At the DFT (r2SCAN) level, Ta2FeB2 (P4/mbm, tetragonal) shows an electronic DOS at the Fermi energy of 0.33 per eV per atom.